DFT results

[r2SCAN+U] CoMn2HF5 (P2/m): density = 4.00 g/cm^3, formation energy ΔEcp relative to the most competing phases = 186 meV per atom
[r2SCAN+D4] (C6H4O2)(Cl2) (P-1): density = 1.50 g/cm^3, formation energy ΔEcp relative to the most competing phases = 408 meV per atom
[DFT (PBE)] TaCuAl (Cmcm, #63): density = 10.28 g/cm^3, formation energy ΔEcp relative to the most competing phases = -50 meV per atom, cohesive energy = 5.31 eV per atom, density of states at the Fermi energy = 0.46 per eV per atom
[r2SCAN meta-GGA] Li2CeAs2 (P-3m1): density = 4.68 g/cm^3, formation energy ΔEcp relative to the most competing phases = 11 meV per atom, cohesive energy = 3.72 eV per atom
[r2SCAN meta-GGA] manganous oxide (P4/nmm, #129): density = 5.00 g/cm^3, formation energy ΔEcp relative to the most competing phases = 250 meV per atom, cohesive energy = 4.69 eV per atom [lab value: MnO (manganosite, Fm-3m): density 5.36 g/cm³; MnO (rock-salt, Fm-3m): cohesive energy 4.75 eV per atom]
[r2SCAN meta-GGA] AuAlS₂ (R3̄m, #166): density = 6.17 g/cm^3, formation energy ΔEcp relative to the most competing phases = -38 meV per atom, cohesive energy = 4.09 eV per atom
[r2SCAN+D4] As₂Te₁₀Cl₄ (P1, #1): density = 4.60 g/cm^3, formation energy ΔEcp relative to the most competing phases = 47 meV per atom
[DFT (PBE)] Mg₃AlBN₄ (P2/m, #10): density = 2.56 g/cm^3, formation energy ΔEcp relative to the most competing phases = 22 meV per atom, cohesive energy = 4.89 eV per atom [lab value: Mg3AlBN4 (rhombohedral): density 2.58 g/cm³ (X-ray density)]
[r2SCAN+U] Rb₃Co₂O₅ (C2/m, #12): density = 4.13 g/cm^3, formation energy ΔEcp relative to the most competing phases = 18 meV per atom
[r2SCAN meta-GGA] LaYBeO₄ (P2₁/c, #14): density = 6.12 g/cm^3, formation energy ΔEcp relative to the most competing phases = 27 meV per atom, cohesive energy = 6.84 eV per atom
[r2SCAN meta-GGA] PbBiO₂F (P2₁/m, #11): density = 8.68 g/cm^3, cohesive energy = 3.99 eV per atom
[r2SCAN meta-GGA] rorisite (calcium chlorofluoride): density = 3.06 g/cm^3, formation energy ΔEcp relative to the most competing phases = -28 meV per atom, cohesive energy = 4.94 eV per atom
[r2SCAN meta-GGA] pectolite (NaCa₂Si₃O₈(OH)): density = 2.88 g/cm^3, formation energy ΔEcp relative to the most competing phases = -21 meV per atom, cohesive energy = 5.88 eV per atom [lab value: density 2.88 g/cm³ (pectolite)]
[DFT (PBE)] anti-CdI2-type ditantalum carbide: density = 14.83 g/cm^3, formation energy ΔEcp relative to the most competing phases = -112 meV per atom, cohesive energy = 8.66 eV per atom, density of states at the Fermi energy = 0.22 per eV per atom [lab value: density 15.1 g/cm³ (298 K); Ta2C (hexagonal): cohesive energy 8.58 eV per atom (atomization energy from thermochemical data at 298 K)]
[r2SCAN+rVV10] TlPbBr₂Cl (Cmcm, #63): density = 6.18 g/cm^3, formation energy ΔEcp relative to the most competing phases = 19 meV per atom, cohesive energy = 3.08 eV per atom
[r2SCAN meta-GGA] LiMn₈Ge₃ (Imm2, #44): density = 6.64 g/cm^3, cohesive energy = 3.41 eV per atom, density of states at the Fermi energy = 0.409 per eV per atom